Computed values

At the r2SCAN level, CsRb$_5$C$_2$O$_6$F$_2$ (Pm) shows an average volume per atom of 19.2 Å3/atom.
According to GFN1-xTB (tight binding), GeSiC$_2$ (P$\bar{6}$m2) (at a pressure of 1.5 GPa) (remark: doubtful: it relaxed to a cell whose proportions differ from the given one's by over 8%) has an average volume per atom of 16.9 Å3/atom.
At the PET-OMAD-S (machine-learned potential) level, CaMgTe2 (P4/mmm) shows an average volume per atom of 28.6 Å3/atom.
At the PBEsol+DMFT level, W$_2$RuNi (Pmm2) shows a largest paramagnetic-state d-shell local moment at long times of 0.088 μB, a highest instantaneous on-site magnetic moment of the d electrons of 1.515 μB and a quasiparticle mass enhancement of 1.128.
At the LDA level, CrB-type yttrium monosilicide shows an average volume per atom of 20.5 Å3/atom.
At the PBEsol level, BaGaNbO$_5$ (C2/c) shows a calculated band gap of 3.01 eV.
At the SevenNet-0 (machine-learned potential) level, Cd2Au3Si (R-3m) (remark: doubtful: it relaxed to a cell whose proportions differ from the given one's by over 8%) shows a lowest zone-center optical phonon frequency (negative if imaginary) of -37.82 cm^-1.
At the MACE-MPA-0 (machine-learned potential) level, La$_3$RuZn$_2$ (P4/mmm) ((001) biaxial strain, ε$_∥$ = -2.4%, ε$_⊥$ = 0) shows an E$_{strain}$ of 9.667 meV per atom and an average of the two in-plane principal stresses (tension taken as positive) of -2.736 GPa.